First-principles data

| Formula | Method | Remark | Result |
|---|---|---|---|
| Sb(0001)/Ta<sub>2</sub>O<sub>5</sub>(110) interface | r2SCAN+rVV10 | this method failed a lab check: a work of adhesion's change between two substrates | work of separation (WoS) 0.39 J/m^2; metal–substrate work of adhesion W<sub>a</sub> (not exceeding 2σ_metal) 0.39 J/m^2; Young contact angle θ<sub>Y</sub> 74 degrees |
| NiSi(001)/Bi<sub>4</sub>Ge<sub>3</sub>O<sub>12</sub>(100) interface | r2SCAN+rVV10 | this method failed a lab check: work of separation | work of interfacial separation 1.74 J/m^2 |
| LaCu<sub>2</sub>(10-11)/Ir<sub>2</sub>P(100) interface | r2SCAN+rVV10 | - | work of interfacial separation 3.98 J/m^2; shortest film–substrate distance 2.45 Å; Φ(LaCu<sub>2</sub>) − Φ(Ir<sub>2</sub>P) -2.22 eV |
| Ir(111)/IrSi(010) interface | r2SCAN+rVV10 | this method failed its lab check | work of separation (WoS) 4.44 J/m^2; metal–substrate work of adhesion W<sub>a</sub> (not exceeding 2σ_metal) 4.44 J/m^2; Young contact angle θ<sub>Y</sub> 58 degrees |
| YIr<sub>2</sub>(100)/Ir<sub>2</sub>P(100) interface | r2SCAN+rVV10 | - | work of interfacial separation 4.54 J/m^2; shortest film–substrate distance 2.60 Å; Φ(YIr<sub>2</sub>) − Φ(Ir<sub>2</sub>P) -2.01 eV |
| MgMoO<sub>4</sub>(110)/BaO<sub>2</sub>(110) interface | r2SCAN+rVV10 | - | work of interfacial separation 0.58 J/m^2; shortest film–substrate distance 2.08 Å; interfacial dipole energy 1.39 eV |
| AgScO<sub>2</sub>(0001)/ZnO(0001)A interface | r2SCAN+rVV10 | - | work of interfacial separation 1.69 J/m^2; shortest film–substrate distance 2.03 Å; interfacial dipole energy -1.25 eV |
| Ir(111)/GaPO<sub>4</sub>(01−12) interface | r2SCAN+rVV10 | this method failed a lab check: a work of adhesion's change between two substrates | work of separation (WoS) 1.08 J/m^2; metal–substrate work of adhesion W<sub>a</sub> (not exceeding 2σ_metal) 1.08 J/m^2; Young contact angle θ<sub>Y</sub> 129 degrees |